Compound & Symmetry & Method & Compression modulus [GPa] \\
\hline
Ca2IrGaN & P4/mmm & PET-OMat-S (machine-learned potential) & 78 \\
CoMnNi3 & Cm & PBEsol & 191 \\